First-principles data

1. Pt₅S₃Se₆Te (P3m1, #156), neutral S interstitial, 45-atom cell, from the pure elements: rVV10 defect formation enthalpy ΔH_f 0.87 eV
2. CaLa2SbN (P4/mmm), neutral N vacancy, 40-atom cell, from the pure elements: PET-MAD-S 1.6 (machine-learned potential) defect formation enthalpy ΔH_f 4.03 eV
3. In₃Au₄Sb₃Bi₂ (Cm, #8), neutral vacant Au site (next to 3 Bi and 5 Sb), 36-atom cell, from the pure elements: r2SCAN (remark: doubtful: it includes the strain energy of another functional's geometry) defect formation enthalpy ΔH_f 0.27 eV
4. CdZn₅Te₆ (R3, #146), neutral vacant Te site (site 1 of 4), 24-atom cell, from the pure elements: r2SCAN defect formation enthalpy ΔH_f 2.92 eV
5. Li2ReO3 (R-3c), neutral Li-on-Re antisite, 48-atom cell, from the pure elements: r2SCAN defect formation enthalpy ΔH_f -3.65 eV
6. Y2Sc5InN8 (P4/mmm), neutral Sc vacancy (site 1 of 2), 32-atom cell, from the pure elements: LDA (remark: doubtful: it includes the strain energy of another functional's geometry) defect formation enthalpy ΔH_f 9.25 eV
7. HfTiWGe₆ (P2, #3), neutral vacant Ge site (next to 5 Ge, 1 Hf, 1 Ti and 3 W), 36-atom cell, from the pure elements: SevenNet-l3i5 (machine-learned potential) defect formation enthalpy ΔH_f 0.38 eV
8. Hf2CN (R3m), neutral Hf vacancy (next to 3 C and 1 N), 28-atom cell, from the pure elements: PET-MAD-S 1.6 (machine-learned potential) defect formation enthalpy ΔH_f 5.65 eV
9. BaMnPF (P4/nmm, #129), neutral H in an interstitial position, 32-atom cell, from the pure elements: SOGGA11 (remark: doubtful: it includes the strain energy of another functional's geometry) defect formation enthalpy ΔH_f 0.66 eV
10. LaAg₂Al₂ (P4/nmm, #129), neutral vacant Ag site (5-fold site), 40-atom cell, from the pure elements: MACE-MPA-0 (machine-learned potential) defect formation enthalpy ΔH_f 0.92 eV
11. Te₂Se, neutral Se on the Te site (3-fold site) in a sheet, 48-atom cell, Se-rich: PET-OMat-S+D3(BJ) (machine-learned potential) defect formation enthalpy ΔH_f 0.01 eV
12. CdTiO₃ (Pmc2₁, #26), neutral vacant O site (site 3 of 4), 40-atom cell, from the pure elements: HSE06 (remark: doubtful: it includes the strain energy of another functional's geometry) defect formation enthalpy ΔH_f 4.59 eV